First-principles data

Compound; Symmetry; Case; Theory; Remark; Result
molybdenum nitride (Mo2N); I41/amd, No. 141; Li interstitial defect; RPBE on r2SCAN geometries; "not checked against measurements; the host's order may not be its lowest; the perfect host can distort, which makes this less sure"; solution energy of Li relative to bulk Li 3.10 eV
beta-Ga2O3; C2/m; N on O's site next to Zn on Ga's site, charge +2, spin 1, on the Ga site with 4 O at a mean 1.84 Å and the O site with 3 Ga at a mean 1.91 Å, about C1 symmetry, nucleus: N with 1 O at 1.27 Å and 1 Zn at 2.20 Å, part of the defect and with the most spin; r2SCAN on HSE06 geometries; "the ground state is unsure; in a test radical the isotropic part was over 25% off the all-electron value"; "¹⁴N Fermi contact hyperfine constant 41.9 MHz; ¹⁴N anisotropic hyperfine constant b (A∥ = a + 2b) -19.0 MHz"
amorphous In-Zn-O with In:Zn = 1:3; -; "O atom (bonded to 1 In and 3 Zn; 2.95 Å from the defect) at interstitial H (charge -1; as H on metal; nearest metals Zn at 1.6 Å, Zn at 1.7 Å, Zn at 2.7 Å, In at 2.9 Å and Zn at 3.2 Å)"; HSE06 on r2SCAN geometries; "such values missed their lab check; a learned potential made the glass; usually not the lowest form at this charge; includes a lasting rearrangement of the glass; the sign means little, as η is near 1"; C_Q (e²qQ/h) of ¹⁷O 1.74 MHz
F on O's site in amorphous In-Ga-Zn oxide (In:Ga:Zn = 10:1:1); -; at an O site originally bonded to Ga at 1.87 Å, In at 2.19 Å, In at 2.31 Å; HSE06 (relaxed in HSE06); "a learned potential made the glass; not checked against measurements; one site in one model"; Fermi level, counted upwards from the conduction band minimum, at which the ion takes two electrons and parts into a neutral O vacancy and a distant ion (charge +1) 1.16 eV